Computed values

[r2SCAN on HSE06 geometries] alpha-Al2O3, C–C defect pair (C_O–C_O), charge 0, spin 1, about C1 symmetry, nucleus: Al with 5 O at 1.86 to 2.06 Å, 3.28 Å from the atom with the most spin: quadrupole coupling eQVzz/h of ²⁷Al = -4.79 MHz, net spin on the atom (in its Voronoi cell) = 0.058 electrons
[HSE06] 4H-SiC, Ir atom occupying a Si lattice site, 4H polytype, charge -1, spin 1, on the hexagonal site of Si, about Cs symmetry, nucleus: C with 4 Si at 1.87 to 1.89 Å, 4.77 Å from the atom with the most spin, mean of 2 alike (remark: the ground state is unsure): principal ¹³C hyperfine value (smallest in size) = 10.2 MHz, principal ¹³C hyperfine value (middle in size) = 10.2 MHz, principal ¹³C hyperfine value (largest in size) = 12.7 MHz, core-polarization part of the isotropic ¹³C hyperfine coupling = -0.61 MHz
[harmonic transition-state theory on r2SCAN+rVV10//rev-vdW-DF2] H abstraction, Mo((CH3)3CN)2(N(CH3)2)2(ads) → Mo((CH3)3CN)2(CH3NCH2)(N(CH3)2)(ads) + H(ads), on Mo(321) with 7.8 O atoms/nm² preadsorbed, periodic surface cell of 1.67 square nanometres (remark: the same calculation in rev-vdW-DF2 missed its lab check on clean surfaces' barriers; the layer rearranges into a higher form than its reference, and a lower one may exist; it may split as it lands; may be too fast, as any rise to the separated fragments isn't counted): log10 of the forward rate constant in s⁻¹ (200 °C) = 6.3, log10 of the forward rate constant in s⁻¹ (300 °C) = 7.5, log10 of the forward rate constant in s⁻¹ (400 °C) = 8.4
[PBEsol on rescaled r2SCAN geometries] orthorhombic ZrSi2 (space group Cmcm, No. 63), bound S–vacancy pair, with the vacancy on the Si site,, lowest-energy Si site, S coordinated by 8 Si and 4 Zr, vacancy formation energy included, S referenced to S2 gas and Si to the pure element (remark: not checked against measurements): solution energy (without zero-point energy) = -0.27 eV, solution energy (with zero-point energy from r2SCAN) = -0.25 eV
[PBEsol ΔSCF on r2SCAN+rVV10 geometries] hydroxyl-covered wurtzite-type ZnO(0001) bearing 5.6 bridge-bonded OH groups per square nanometer, surface O atom (bonded to H and 2 Zn; accepting an H bond from O; 0.1 Å above the adsorbate-free surface's top heavy atom) beside reacted iPrOH (split into C3H7O (on Zn) and H (on O)), at a coverage of 0.92/nm² (remark: the slab has an unscreened polarization field; the slab's own field lowers the top's lines by roughly 0.2 eV against the substrate's; other products may be lower): core-level O 1s binding energy (from the vacuum level of the adsorbate-free surface, calibrated to one measured line) = 534.76 eV, core-level O 1s binding-energy shift (relative to the substrate's own line) = 1.23 eV
[r2SCAN+rVV10] (101) surface of α-cristobalite SiO2 with a single-silanol density of 4.9 nm⁻², N atom (in C2H7NOSb; bonded to 2 C and Sb; accepting an H bond from O) of the adsorbed product of the step O-Sb(NMe2)2* + H2O → O-Sb(NMe2)(OH)* + HNMe2 (earlier: Sb(NMe2)3 binds at O-H and loses NMe2 as HNMe2), at a coverage of 0.61/nm² (remark: the product may have lower forms): shortest bond length N-C = 1.46 Å, longest bond length N-C = 1.47 Å, bond length N-Sb = 2.04 Å, hydrogen-bond length from H to its acceptor (accepted from O) = 1.90 Å, height above the adsorbate-free surface's top heavy atom = 2.0 Å
[PBEsol on r2SCAN geometries] additional W atom in carbon-doped oxide (SiCOH) with one methyl per Si atom, q = 0, average of the lowest-energy sites of the cells (remark: not checked against measurements; the glass is a bond-switching model): solution energy (against bulk W) = 4.91 eV, solution energy (against a free W atom) = -4.24 eV
[r2SCAN+rVV10] a Si dangling bond (backed by two O and one Si) near the interface of SiO2 on Si(111), 1.4 Å into the amorphous SiO2 from interface 1, total charge 0, reaction: Si• + HCl → Si-Cl + H (remark: one path at one site in one model; the released atom ends up bonded, not free; not checked against measurements): energy of the final state relative to the neutral dangling bond alone and HCl in the gas = -1.28 eV
[G0W0@ωB97X-D3(BJ)//ωB97X-D3(BJ)] gaseous CO, name: carbon monoxide (remark: not checked against measurements): binding energy of occupied level 4 (counted from the highest, with levels of like energy grouped) = 35.7 eV
[HISS] Ga on the As sublattice near the interface of an In0.5Ga0.5As film pseudomorphic to InP(001), 1.0 Å into the In0.5Ga0.5As from interface 1, at a site bonded to 1 Ga + 3 In, Fermi level at the VBM of In0.5Ga0.5As, against α-Ga and grey As (remark: one site in one model; not converged with the cell's size; a hybrid's energy for a metal is a doubtful reference; not checked against measurements): formation energy (charge +2) = 2.70 eV, formation energy (charge +1) = 2.41 eV, formation energy (charge 0) = 2.40 eV
[PBEsol on r2SCAN+rVV10 geometries] perovskite SrHfO3 with 1 Ce for Hf in 8 formula units, stress-free, space group P-1, pseudocubic axes a ≤ b ≤ c (remark: this method missed its lab check): optical permittivity along a = 4.54, optical permittivity along b = 4.57, optical permittivity along c = 4.57
[HSE06 ΔSCF on r2SCAN+rVV10 geometries] clean m-HfO2(-111), C atom (in C4H13N2Si; bonded to 3 H and N; one of 4 alike) of the adsorbed product of the step SiH(NMe2)3 → SiH(NMe2)2* + NMe2*, at a coverage of 0.76/nm² (remark: not checked against measurements; the product may have lower forms): core-level C 1s binding-energy shift (relative to C bonded to 3 H and N in gaseous SiH(NMe2)3) = 0.42 eV
[r²SCAN] a-InGaZnO (In:Ga:Zn = 1:3:6), O atom (bonded to 1 Ga and 2 Zn; 3.30 Å from the defect) at an O vacancy (charge 0; the missing O was bonded to 1 Ga and 3 Zn; nearest metals Ga at 1.6 Å, Zn at 1.7 Å, Zn at 1.8 Å, Zn at 2.7 Å and Zn at 3.0 Å) (remark: such values missed their lab check; a learned potential made the glass): quadrupole coupling C_Q of ¹⁷O = 4.38 MHz, field-gradient asymmetry η = 0.34
[HISS + transition-state theory with r2SCAN prefactors] an O vacancy in amorphous In-Zn oxide (In:Zn = 1:2), mean over samples (remark: a learned potential made the glass; not checked against measurements): log10 of the defect's diffusivity in cm²/s (at 100 °C, Fermi level at the conduction band minimum, with trapping at charge 0) = -19.9
[r2SCAN ΔSCF] a-InGaZnO (In:Ga:Zn = 1:2:1), In atom (with a share of the trapped electrons; neighbours O at 2.12, 2.15, 2.18 and 2.44 Å; nearest metal In at 2.84 Å; 4.49 Å from the defect) at interstitial H (charge -1; as a hydroxyl; nearest metals Ga at 2.3 Å, Ga at 2.3 Å, Zn at 2.8 Å, Zn at 3.0 Å and In at 3.0 Å) (remark: not checked against measurements; a learned potential made the glass; metals trap two of the electrons, and in HSE06 such forms are almost never as stable as charge +1; includes a lasting rearrangement of the glass; without the cell's charged background, about 0.2 eV higher per unit of positive charge): core-level In 3d binding-energy shift (relative to its element's mean in the defect-free film) = -0.28 eV
[r²SCAN] C on O's site near the interface of amorphous Al2O3 on β-Ga2O3(-201), β-Ga2O3, d = 0.8 Å from interface 1 (remark: one site in one model; the same calculation in HSE06 missed its lab check): transition level above valence band of β-Ga2O3 (0/-1) = 2.52 eV
[LC-ωPBE-D3(BJ)/SMD//B3LYP-D4 with no outer waters] the aqueous conversion of [Cu(C4H4O5)(H2O)3]⁻ (roughly seesaw, singlet, ligand bound by 1 carboxyl O, protonated at alcohol O) to [Cu(C4H4O5)(H2O)2]⁻ (T-shaped, singlet, ligand bound by 1 carboxyl O, protonated at alcohol O), balanced by liquid water; ligand, in any protonation state: L-malate (remark: not checked against measurements): standard Gibbs energy change at 25 °C = 2.5 kJ/mol
[r²SCAN] a-InGaZnO (In:Ga:Zn = 2:1:3), O atom (bonded to 4 Zn at 1.86 to 2.14 Å), defect-free quenched configuration #3 (remark: such values missed their lab check; a learned potential made the glass): quadrupole coupling C_Q of ¹⁷O = 2.38 MHz, field-gradient asymmetry η = 0.77
[r²SCAN] a-InGaZnO4 (low density, 5.53 g/cc), In atom (bonded to 5 O; 3.21 Å from the defect) at an O vacancy holding one H (charge -1; as H on metal; the missing O was bonded to 1 Ga and 2 Zn; nearest metals Zn at 1.2 Å, Zn at 1.8 Å, Ga at 1.9 Å, Zn at 3.3 Å and Ga at 3.8 Å) (remark: not checked against measurements; a learned potential made the glass; it may ionize in a larger cell; metals trap two of the electrons, and in HSE06 such forms are almost never as stable as charge +1; without the cell's charged background, about 0.2 eV higher per unit of positive charge; with the core hole its sign may differ): initial-state In 1s binding-energy shift (relative to its element's mean in the defect-free film) = -0.19 eV, initial-state In 1s binding-energy shift (relative to the same atom without the defect) = -0.10 eV
[LDA] wurtzite ZnO doped with Ga (4.17% of cation sites), charge-compensated by cation vacancies (2.08% of cation sites), cell relaxed to zero stress, single Zn45Ga2O48 SQS, lowest-energy polarization inversion path found with no imposed uniformity, 48 f.u. (remark: not checked against measurements): switching barrier = 53.8 meV per formula unit
[r2SCAN+rVV10//rev-vdW-DF2] CH2CHCCH on Al-terminated NiAl(100) (remark: the same calculation in rev-vdW-DF2 missed its lab check): adsorption energy (negative if bound) = -4.08 eV, formation energy (against CH4(g) and H2(g)) = 3.55 eV
[r2SCAN ΔSCF on r2SCAN+rVV10 geometries] clean m-ZrO2(-111), surface Zr atom (bonded to 6 O, and to C of the adsorbate; 0.8 Å below the adsorbate-free surface's top heavy atom) beside intact adsorbed InMe3, at a coverage of 0.75/nm² (remark: its lab check passed, but had no case like this; less sure for a transition metal in a compound): core-level Zr 3d5/2 binding-energy shift (relative to the substrate's own line) = 0.05 eV, initial-state part of the Zr 3d5/2 shift (relative to the substrate's own line) = 0.08 eV, final-state (screening) part of the Zr 3d5/2 shift (relative to the substrate's own line) = -0.03 eV
[r2SCAN+rVV10] free-standing (-111) slab of monoclinic (P21/c) ZrO2 with 6 cation layers, clean film with 2 Lu on the Zr sublattice and 1 O vacancy per cell (A = 44 Å²), Lu in the cation layer nearest the vacuum (remark: not checked against measurements): mean effective coordination number of Lu = 5.3, mean bond length of Lu = 2.204 Å, mean Bader charge of Lu = 2.13 e, shortest distance from Lu to Lu = 3.46 Å, shortest distance from Lu to O vacancy = 2.20 Å, mean change in the bond vectors far from the dopants = 0.00 Å
[PBEsol on HSE06 geometries] AlN, vacancy–Hf defect pair (V_Al–Hf_Al), charge -1, spin 1/2, about C1 symmetry, nucleus: Al with 4 N at 1.87 to 1.89 Å, 1.89 Å from the atom with the most spin (remark: the isotropic part lacks core polarization): isotropic ²⁷Al hyperfine coupling a = -19.0 MHz, axial ²⁷Al hyperfine coupling b (A∥ = a + 2b) = 0.90 MHz